V_O near the SiO$_2$/Si(111) interface, a-SiO$_2$ side, 0.6 Å from interface 1, site with 2 Si nearest neighbors | r2SCAN meta-GGA (remark: one site in one model; shallow levels aren't counted) | Fermi-level-independent charge state within the band gap of Si: 0.00 e